Simulation summary

## MgGeNSb (P3m1)
PBEsol results
second-order elastic constant C33: 97.59 GPa
second-order elastic constant C44: 8.42 GPa
Poisson's ratio (Voigt–Reuss–Hill average): 0.333